Computed values

hybrid DFT (HSE06) gives Mg4Pt3Zn [P4/mmm] a computed bandgap energy of 0.0 eV.
SevenNet-l3i5 (machine-learned potential) predicts that NaScS2 [No. 194] has a GH of 26.01 GPa, a modulus of elasticity (Hill average) of 66.92 GPa, a C11 of 106.4 GPa, a C12 of 33.29 GPa, a C13 of 25.48 GPa and a C33 of 91.21 GPa.
SG4 gives monoclinic Nb6C5 [C2/m] a computed bandgap energy of 0.0 eV. When Nb6C5 (phase not stated) is measured, the band gap is 0 eV (a metal, no gap).
SCAN predicts that TiNiCo2 [P4/mmm] (remark: doubtful: it relaxed to a cell whose proportions differ from the given one's by over 8%) has a magnetization M of 0.5 Bohr magnetons per atom.